{"compound": "K2NbAsO6", "space_group": "Fm-3m, cubic", "method": "vdW-DF3-opt1", "remark": "doubtful", "directionally averaged hole effective mass (harmonic mean) [mₑ]": 1.362}